WMo<sub>3</sub>Mg<sub>4</sub>N<sub>8</sub> in Imm2
functional: r²SCAN
CBM effective mass: 0.61 m₀

Au<sub>2</sub>CoLa<sub>5</sub> in Pbam
functional: HISS
N(E) within ~0.4 eV of E<sub>F</sub>: 0.802 states/eV per atom